Simulation summary

When O'3-NaNiO2 (space group C2/m) is calculated with DFT-PBEsol, the shear modulus is 69 GPa and the Young's modulus is 175 GPa.
We ran DFT-r2SCAN on Ta4Mo3Fe (space group Pmmm) and found that its volume is 16.1 Å³/atom.
We ran r²SCAN+rVV10 on Ca2LaZn (space group I4/mmm) and found that its elongation of the equilibrium shape is 1, its flatness of the equilibrium shape is 1.21, its share of the equilibrium shape on its main form of face is 24 %, its mean surface energy of the equilibrium shape is 0.773 J/m², its formation energy of a 5 nm particle is 0.058 eV per atom and its sphericity of the equilibrium shape is 0.94.
We ran r²SCAN+U on SrMg24Zn4Ni3O32 (space group I4/mmm) (remark: the magnetic order is undecided) and found that its largest atomic moment is 1.65 μB, its magnetisation is 0.04 T and its lead of parallel spins over the best other order is -64 meV per magnetic atom.
We ran DFT-r2SCAN on Ti4MoBC4 (space group I4/m) and found that its magnetic moment is 0.00 μB/atom.
We ran r²SCAN's harmonic phonons, and in part a learned potential's expansion of a structure that it relaxed and DFT didn't on orthorhombic CaHfO3 (space group Pnma) and found that its zero-point shift of the gap, with r2SCAN's phonons is -479 meV, its shift of the gap at 300 K from the static crystal's, with r2SCAN's phonons is -569 meV and its change of the gap with temperature near 300 K, with r2SCAN's phonons is -0.590 meV/K.
When HgCd2S3(101) surface (space group Cc) is calculated with r²SCAN+rVV10, the semilocal ionisation energy is 6.01 eV and the semilocal electron affinity is 5.07 eV.
We ran DFT-r2SCAN on La2Pd2Ge(010) surface (space group C2/c) and found that its work function is 3.01 eV.